Q: What does r2SCAN+rVV10 give for the reaction C2H5* + H* → C2H6(g) (recombinative desorption) at an adatom and the nearest rest atom (N-C2H5 and Ga-H) on otherwise H-capped (2×2) GaN(0001) bearing adatoms of nitrogen (1.05 nm² surface cell) (remark: the reference surface relaxed to a lower form)?
A: The Bader net atomic charge on the reacting Ga atom, transition state is 1.43 e, the Bader net atomic charge on the reacting N atom, transition state is -1.11 e, the Bader net atomic charge on the reacting H atom, transition state is -0.28 e and the Bader net atomic charge on the reacting C atom, transition state is -0.06 e.

Q: What does r2SCAN+rVV10 give for the etch step HF(g) → F (on 1 Ga) + H (on 1 As) (HF splitting its H-F bond, starting over Ga and As) on bare GaAs(110) (1.35 nm² cell) (remark: charges from the smooth valence density)?
A: The partial charge (Bader) on the reacting gallium at the transition state is 0.94 e, the partial charge (Bader) on the reacting arsenic at the transition state is -0.61 e, the partial charge (Bader) on the reacting fluorine at the transition state is -0.73 e and the partial charge (Bader) on the reacting hydrogen at the transition state is 0.31 e.

Task: estimate the r2SCAN+rVV10 result for the reaction OH* + aniline → NHPh* + H2O (surface group's replacement) on hydroxylated (010) surface of β-Ga2O3 with terminal and bridging OH densities of 5.8 and 5.8 nm⁻², respectively (1.37 nm² surface cell).
Answer: Bader net atomic charge on the reacting Ga atom, transition state 1.99 e, Bader net atomic charge on the reacting O atom, transition state -1.26 e, Bader net atomic charge on the reacting N atom, transition state -1.28 e and Bader net atomic charge on the reacting H atom, transition state 0.59 e